We ran transition-state theory on rev-vdW-DF2//r2SCAN+rVV10 (no better than guessing on published processes) on the initial uptake of MoCl5 after the inhibitor pyridine (100 Pa; a full layer wherever it stays) on bare Mo(110) as against amorphous SiO2 with 4.1 × 10¹⁴ OH/cm² (under 10 Pa of precursor) (remark: this method missed its lab check on sticking probabilities; first steps on ideal surfaces, not a film's selectivity; one patch of a glass that a learned potential made; the limits are for a further step that takes 1 s or no time; the slab has a lower form; this approach missed its lab check on selectivity; uptake on Mo(110) may be too high; uptake on SiO2 may be too low) and found that its lower limit of log10 of the uptake rate on Mo(110) over that on SiO2 (400 °C) is -4.0, its lower limit of log10 of the uptake rate on Mo(110) over that on SiO2 (550 °C) is -5.8, its upper limit of log10 of the uptake rate on Mo(110) over that on SiO2 (400 °C) is 2.5 and its upper limit of log10 of the uptake rate on Mo(110) over that on SiO2 (550 °C) is 2.8.